First-principles data

compound, symmetry, functional, energy by which the lowest direct gap exceeds the band gap with the DD-r2SCANH functional [eV]
pseudocubic Si3P4, P-43m, DD-r2SCANH, 0.09